DFT-r2SCAN gives SnTaNbO6 (P-31c) an E_f of -2.57 eV/atom.

DFT-r2SCAN predicts that Ca2MgPd4Sn3 (P-4m2) has an E_f of -0.71 eV/atom.

DFT-r2SCAN gives YSc2Pd4In (R-3m) an E_f of -0.85 eV/atom.

r2SCAN+U gives RbTl2PuCl6 (P21/c) an E_f of -1.92 eV/atom.

DFT-r2SCAN gives Sc2AlB6 (P6/mmm) an E_f of -0.63 eV/atom.

DFT-r2SCAN predicts that La2In2Sn (Cmcm) has an E_f of -0.75 eV/atom.

DFT-r2SCAN gives Fe3Co5 (I4mm) an E_f of -0.11 eV/atom.

DFT-r2SCAN gives CaRu2GeSi (I4mm) an E_f of -0.68 eV/atom.

r2SCAN+U gives NaPuVBr6 (P-31c) an E_f of -1.67 eV/atom.

r2SCAN+rVV10 gives K3Pa2PuTe6 (C2/m) an E_f of -1.26 eV/atom.

r2SCAN+rVV10 predicts that TlOsH2Br8 (C2/m) has an E_f of -0.36 eV/atom.

r2SCAN+U+rVV10 predicts that RbLiCoCl4 (P21/m) has an E_f of -1.66 eV/atom.